formula, symmetry, case, theory, density of states N(E) averaged over approximately EF ± 0.4 eV [states/eV per atom]
Sc5As4S, I4/m, "Sn at the As position (Sn_As), on 1 of 16 sublattice sites", HSE06 hybrid DFT, 0.160
MnAl6, Cmcm, "Bi substituting for Al (site 2 of 3), 1 in 24", DFT (PBEsol), 0.363